HSE06 predicts that Ca7InN4 (space group Pbam) has a maximum absolute local magnetic moment on In (atomic-sphere integration) of 0.30 μB.

HSE06 gives Na4LiCo3O8 (space group C2/m) a maximum absolute local magnetic moment on Co (atomic-sphere integration) of 0.93 μB.

HSE06 gives AcFePtO6 (space group P312) a maximum absolute local magnetic moment on Fe (atomic-sphere integration) of 2.73 μB.

HSE06 predicts that AgVF5 (silver vanadium fluoride) (space group C2/c, monoclinic) has a maximum absolute local magnetic moment on V (atomic-sphere integration) of 0.77 μB.

HSE06 gives W3O7F (space group Cmmm, orthorhombic) a maximum absolute local magnetic moment on W (atomic-sphere integration) of 0.54 μB.

HSE06 predicts that Ca2NiRuO6 (calcium nickel ruthenium oxide) (space group C2/m, monoclinic) has a maximum absolute local magnetic moment on Ni (atomic-sphere integration) of 1.69 μB, a maximum absolute local magnetic moment on Ru (atomic-sphere integration) of 1.14 μB and a maximum absolute local magnetic moment on O (atomic-sphere integration) of 0.13 μB.

HSE06 gives MnFe2(PO4)3 (space group Pm, monoclinic) a maximum absolute local magnetic moment on Fe (atomic-sphere integration) of 4.03 μB and a maximum absolute local magnetic moment on Mn (atomic-sphere integration) of 3.29 μB.

HSE06 gives CsFeI3 (space group C2/c) a maximum absolute local magnetic moment on Fe (atomic-sphere integration) of 3.64 μB.

HSE06 gives Ni6GeTe2 (space group I4mm) a maximum absolute local magnetic moment on Ni (atomic-sphere integration) of 0.88 μB.

HSE06 predicts that Dy5Rh2O12 (dysprosium rhodium oxide) (space group C2/m, monoclinic) (remark: 4f moments left out) has a maximum absolute local magnetic moment on Rh (atomic-sphere integration) of 0.74 μB and a maximum absolute local magnetic moment on O (atomic-sphere integration) of 0.28 μB.

HSE06 gives AgFe2Cl6 (space group C2) a maximum absolute local magnetic moment on Fe (atomic-sphere integration) of 3.90 μB and a maximum absolute local magnetic moment on Cl (atomic-sphere integration) of 0.17 μB.

HSE06 gives K6NiBr8 (potassium nickel bromide) (space group Fm-3m, cubic) a maximum absolute local magnetic moment on Ni (atomic-sphere integration) of 1.69 μB.